Computed values

CuIn2AsTe2 (Cc, #9) by HSE06 -> net magnetization 0.00 μB per atom
In2SnS (indium tin sulfide) (I-42d, #122) by r²SCAN -> formation enthalpy -0.31 eV per atom
Sr2SCl2 (P-3m1, #164) by HSE06+D3 -> calculated minimum direct band gap 5.12 eV, calculated Eg (with SOC) 4.82 eV, density 3.37 g cm⁻³, energy relative to competing phases 60 meV/atom
SiTeS (P-1, #2), temperature: 300 by r2SCAN+rVV10 -> lattice thermal conductivity along [001] at room temperature obtained by solving the BTE with r2SCAN force constants 1.06 W/mK